r²SCAN run on Fe3B0.5C0.5 (Pnma), random alloy finished: mean nearest-neighbour Fe–B distance = 2.14 Å, mean nearest-neighbour Fe–C distance = 2.11 Å
r²SCAN run on Cr0.5Ta0.5Si2 (P6222), random alloy finished: mean nearest-neighbour Ta–Si distance = 2.64 Å, mean nearest-neighbour Cr–Si distance = 2.58 Å
r²SCAN run on Mn0.75Ta0.25B2 (P6/mmm), random alloy finished: mean nearest-neighbour Ta–B distance = 2.39 Å, mean nearest-neighbour Mn–B distance = 2.35 Å
r2SCAN+rVV10 run on Hf0.9Zr0.1Se3 (P21/m), random alloy finished: mean nearest-neighbour Hf–Se distance = 2.76 Å, mean nearest-neighbour Zr–Se distance = 2.78 Å